Simulation summary

Nb7Si8O28(AsO4) in Fmm2 by r2SCAN → energy of formation -2.71 eV per atom